Calculated properties

θ-alumina, oxygen–aluminum divacancy (VO–VAl), charge 0, spin 1/2, on the Al site with 4 O at a mean 1.77 Å and the O site with 3 Al at a mean 1.83 Å, about Cs symmetry, nucleus: Al with 6 O at 1.88 to 1.96 Å, part of the defect, 3.6 Å from the atom with the most spin
functional: DD-PBE0 on HSE06 geometries
e²qQ/h of ²⁷Al: 6.49 MHz
spin-up minus spin-down electron count in the atom's Voronoi cell: 0.000 electrons

wurtzite AlN (P63mc), P on Al's site, charge -1, spin 1/2, about Cs symmetry, nucleus: Al with 4 N at 1.88 to 1.90 Å, 5.03 Å from the atom with the most spin, mean of 2 alike
functional: r2SCAN on HSE06 geometries
remark: this charge is never the stable one
e²qQ/h of ²⁷Al: 1.59 MHz
spin-up minus spin-down electron count in the atom's Voronoi cell: 0.003 electrons